DFT results

Within r2SCAN, orthorhombic Nb$_2$VZrN$_4$ [Pmm2] is found to have a total EPC strength λ of 0.649 and an electron mean free path (EMFP) at 300 K of 2.673 nm.
Within PBEsol, rhombohedral Al$_5$As$_3$Bi$_2$ [R3m] (lattice fixed to that of Al$_5$As$_3$Sb$_2$) is found to have a theoretical bandgap of 0.00 eV.